DFT results

r²SCAN and r²SCAN+rVV10 run on C14H20Cl2N2Na2O7S2 [C2] (remark: signs depend on the cell's orientation) finished: electro-optic tensor element r43 = -0.71 pm/V, electro-optic tensor element r32 = -0.42 pm/V, electro-optic tensor element r41 = 0.38 pm/V, electro-optic tensor element r22 = 0.13 pm/V, electro-optic tensor element r61 = -0.06 pm/V, electro-optic tensor element r63 = 0.05 pm/V
DFT-r2SCAN run on Sr6Ta2O11 [P1] (remark: signs depend on the cell's orientation) finished: electro-optic tensor element r13 = 0.21 pm/V, electro-optic tensor element r52 = 0.21 pm/V, electro-optic tensor element r12 = -0.16 pm/V, electro-optic tensor element r41 = -0.13 pm/V, electro-optic tensor element r43 = 0.12 pm/V, electro-optic tensor element r51 = 0.08 pm/V
r²SCAN and r²SCAN+rVV10 run on PdP2S6 [C2] (remark: signs depend on the cell's orientation) finished: electro-optic tensor element r41 = -0.21 pm/V, electro-optic tensor element r63 = -0.05 pm/V
DFT-r2SCAN run on ScAsO3 [R3m] (remark: signs depend on the cell's orientation) finished: electro-optic tensor element r33 = -6.08 pm/V, electro-optic tensor element r22 = -5.12 pm/V, electro-optic tensor element r13 = 0.86 pm/V, electro-optic tensor element r51 = 0.79 pm/V